We ran rMS-RPBEl on CsRb3N6I2 in P4 and found that its E_mix (ref. Rb2N3I and Cs2N3I, both P4/mbm) is 2.029 meV/atom.